Computed values

We ran r²SCAN+rVV10 on Ga2Te2Se (space group Cc) and found that its distance to the next valence band is 0.38 eV.
We ran r2SCAN on Cu2ZrTeSe2 (space group C2/m) and found that its distance to the next valence band is 0.14 eV.
We ran r²SCAN+rVV10 on CdSn₂Br₆ (space group R3̄m, rhombohedral) and found that its distance to the next valence band is 0.00 eV.
When ternary skutterudite Ge₃Ir₂S₃ is calculated with r2SCAN, the distance to the next valence band is 0.86 eV.
When Rb₂As₃ (space group Fmmm, orthorhombic) is calculated with r²SCAN+rVV10, the distance to the next valence band is 0.74 eV.
When (NH₄)₂C₄N₁₂ (space group C2/m, monoclinic) is calculated with r²SCAN+rVV10, the distance to the next valence band is 0.74 eV.
We ran r2SCAN on CoSbS (space group Pca2₁, orthorhombic) and found that its distance to the next valence band is 0.19 eV.
We ran r²SCAN+rVV10 on CsBaTaS₄ (space group P2₁/m, monoclinic) and found that its distance to the next valence band is 0.03 eV.
We ran r²SCAN+rVV10 on C₁₆H₁₅CdClN₂O₂S (space group P1̄, triclinic) and found that its distance to the next valence band is 0.11 eV.
When CsHoIn₂Br₆ (space group R3, rhombohedral) is calculated with r²SCAN+rVV10, the distance to the next valence band is 0.55 eV.
We ran r2SCAN on Rb₃CaHg₂F₉ (space group P3̄m1, trigonal) and found that its distance to the next valence band is 0.00 eV.
We ran r2SCAN on Zn₂SnTa₂O₈ (space group C2/c, monoclinic) and found that its distance to the next valence band is 0.07 eV.